First-principles data

Nb₃Fe₃Ni₃In₂Ga (#44)
functional: DFT-HSE06
remark: doubtful: the cell isn't fully relaxed
density of states within about 0.4 eV of the Fermi energy: 0.356 states/eV per atom
degree of spin polarisation around E_F: -37.66 %
maximum spin magnetic moment on a single atom: 2.615 μB
mixing energy relative to NbFeNiGa and NbFeNiIn in the F-43m structure: 7.765 meV atom⁻¹

Ga₇N₃Sb₂As₂ (#1)
functional: DFT (LDA)
density of states within about 0.4 eV of the Fermi energy: 0.125 states/eV per atom

Ca₂HfZr₃Ir₄ (#21)
functional: DFT (LDA)
density of states within about 0.4 eV of the Fermi energy: 0.646 states/eV per atom

NbSn₃S₈ (#164)
functional: HSE06+D3(BJ)
density of states within about 0.4 eV of the Fermi energy: 0.254 states/eV per atom